First-principles data

Within DFT-LDA, wurtzite GaN with 16.7% Zn and 16.7% Zr on the cation sublattice (single-domain, fully relaxed Ga32Zn8Zr8N48 supercell, one special quasi-random structure) (remark: not checked against measurements) is found to have a piezoelectric stress coefficient e33 of 1.95 C/m², a piezoelectric stress coefficient e31 of -0.57 C/m², a piezoelectric stress coefficient e15 of -0.31 C/m² and a substrate-clamped piezoelectric coefficient (e31,f) of -1.45 C/m².
Within r2SCAN+rVV10, wurtzite AlN (stress-free, single domain) is found to have a piezoelectric stress coefficient e33 of 1.51 C/m², a piezoelectric stress coefficient e31 of -0.60 C/m², a piezoelectric stress coefficient e15 of -0.32 C/m² and a substrate-clamped piezoelectric coefficient (e31,f) of -1.02 C/m².
Within DFT-LDA, wurtzite Al0.67Sc0.33N with Y on 2.08% of the cation sites (stress-free, one quasi-random Al31Sc16YN48 cell, single domain) (remark: not checked against measurements) is found to have a piezoelectric stress coefficient e33 of 2.89 C/m², a piezoelectric stress coefficient e31 of -0.81 C/m², a piezoelectric stress coefficient e15 of -0.27 C/m² and a substrate-clamped piezoelectric coefficient (e31,f) of -3.05 C/m².
polar orthorhombic HfO2 (space group Pca2_1) with 12.5% of the cations replaced by Gd and 12.5% by Nb (unstressed, one Hf24Gd4Nb4O64 special quasi-random structure, single-domain, long axis labelled 1, positive 3 along the polarization relative to the fluorite parent phase) was studied in DFT (PBEsol) (remark: not checked against measurements), where its piezoelectric stress coefficient e33 equals -1.70 C/m², its piezoelectric stress coefficient e31 equals -2.02 C/m², its piezoelectric stress coefficient e32 equals -1.66 C/m², its piezoelectric stress coefficient e15 equals -0.31 C/m² and its piezoelectric stress coefficient e24 equals 0.83 C/m².
Within HSE06 hybrid DFT, Al0.75Sc0.25N in the wurtzite structure with 2.08% C and 2.08% O anion substitution (single-domain, fully relaxed Al36Sc12CN46O supercell, one special quasi-random structure) (remark: not checked against measurements) is found to have a piezoelectric stress coefficient e33 of 2.40 C/m², a piezoelectric stress coefficient e31 of -0.74 C/m², a piezoelectric stress coefficient e15 of -0.25 C/m² and a substrate-clamped piezoelectric coefficient (e31,f) of -2.03 C/m².
wurtzite AlN with 25% Zn and 12.5% Ta on the cation sublattice (single-domain, fully relaxed Al30Zn12Ta6N48 supercell, one special quasi-random structure) was studied in DFT (PBEsol) (remark: not checked against measurements), where its piezoelectric stress coefficient e33 equals 1.83 C/m², its piezoelectric stress coefficient e31 equals -0.51 C/m², its piezoelectric stress coefficient e15 equals -0.27 C/m² and its substrate-clamped piezoelectric coefficient (e31,f) equals -1.29 C/m².
Within r2SCAN+rVV10, wurtzite Al0.67Sc0.33N containing 8.33 at.% lanthanum relative to total cations ((0001) monodomain film, in-plane biaxial strain +1%, a single quasi-random Al28Sc16La4N48 configuration) (remark: not checked against measurements) is found to have a piezoelectric stress coefficient e33 of 2.63 C/m², a piezoelectric stress coefficient e31 of -0.62 C/m², a piezoelectric stress coefficient e15 of -0.36 C/m² and a substrate-clamped piezoelectric coefficient (e31,f) of -2.23 C/m².
Within r2SCAN+rVV10, wurtzite GaN with Mg on 8.33% of the cation sites and Zr on 8.33% of the cation sites ((0001) film at +2% biaxial strain, one quasi-random Ga40Mg4Zr4N48 cell, single domain) (remark: not checked against measurements) is found to have a piezoelectric stress coefficient e33 of 1.59 C/m², a piezoelectric stress coefficient e31 of -0.32 C/m², a piezoelectric stress coefficient e15 of -0.20 C/m² and a substrate-clamped piezoelectric coefficient (e31,f) of -0.87 C/m².
Within r2SCAN meta-GGA, wurtzite Al0.75Sc0.25N with Y on 8.33% of the cation sites ((0001) film at +1% biaxial strain, one quasi-random Al32Sc12Y4N48 cell, single domain) (remark: not checked against measurements) is found to have a piezoelectric stress coefficient e33 of 2.57 C/m², a piezoelectric stress coefficient e31 of -0.68 C/m², a piezoelectric stress coefficient e15 of -0.22 C/m² and a substrate-clamped piezoelectric coefficient (e31,f) of -2.22 C/m².
wurtzite AlN with Gd on 8.33% of the cation sites (stress-free, one quasi-random Al44Gd4N48 cell, single domain) was studied in r2SCAN+rVV10 (remark: not checked against measurements), where its piezoelectric stress coefficient e33 equals 1.61 C/m², its piezoelectric stress coefficient e31 equals -0.64 C/m², its piezoelectric stress coefficient e15 equals -0.35 C/m² and its substrate-clamped piezoelectric coefficient (e31,f) equals -1.19 C/m².
wurtzite Ga0.75Sc0.25N containing 4.17 at.% lutetium relative to total cations (single-domain, fully relaxed Ga34Sc12Lu2N48 supercell, one special quasi-random structure) was studied in DFT (PBEsol) (remark: not checked against measurements), where its piezoelectric stress coefficient e33 equals 1.63 C/m², its piezoelectric stress coefficient e31 equals -0.52 C/m², its piezoelectric stress coefficient e15 equals -0.27 C/m² and its substrate-clamped piezoelectric coefficient (e31,f) equals -1.33 C/m².
Within r2SCAN meta-GGA, Si-substituted wurtzite Al0.75Sc0.25N (cation-site fraction 6.25%) with compensating cation vacancies (cation-site fraction 2.08%) ((0001) monodomain film, in-plane biaxial strain +1%, a single quasi-random Al32Sc12Si3N48 configuration) (remark: not checked against measurements) is found to have a piezoelectric stress coefficient e33 of 2.43 C/m², a piezoelectric stress coefficient e31 of -0.52 C/m², a piezoelectric stress coefficient e15 of -0.19 C/m² and a substrate-clamped piezoelectric coefficient (e31,f) of -1.78 C/m².